DFT results

According to DFT-r2SCAN, Sr2PtP2 (C2/m) has a real part of the dielectric constant at a wavelength of 633 nm of 3.5 and an absorptive part ε2 of the complex permittivity for 633 nm light of 9.2.

According to DFT-r2SCAN, La4 Ni1 Zn1 (F4̄3m) has an electronic DOS at the Fermi energy of 0.85 per eV per atom.

According to DFT-r2SCAN, Ir2 Rh1 Zr3 (Immm) has a G-modulus of 58.0 GPa, a modulus of elasticity in tension of 158 GPa, a Poisson ratio (ν) of 0.36, a D_calc of 11.5 g/cm³, a hydrostatic bulk modulus of 188 GPa and a universal anisotropy index (5G_V/GR + KV/KR − 6) of 1.7.

In experiments on ZrTe2 (P-3m1), the density is 6.38 g/cm³. According to r2SCAN+rVV10, CdI2-type zirconium ditelluride has a G-modulus of 20.5 GPa, a modulus of elasticity in tension of 49.2 GPa, a Poisson ratio (ν) of 0.20, a D_calc of 6.20 g/cm³, a hydrostatic bulk modulus of 25.6 GPa and a universal anisotropy index (5G_V/GR + KV/KR − 6) of 1.1.